Computed values

*MoOBr → *MoO + *Br over Mo(110) was studied in harmonic transition-state theory on optB88-vdW//rev-vdW-DF2 (remark: the same calculation in rev-vdW-DF2 missed its lab check on barriers), where its log10 of the forward rate constant in s⁻¹ (200 °C) equals 9.3, its log10 of the forward rate constant in s⁻¹ (300 °C) equals 9.9, its log10 of the forward rate constant in s⁻¹ (400 °C) equals 10.3 and its log10 of the backward rate constant in s⁻¹ (300 °C, per site at unit coverages) equals 11.1.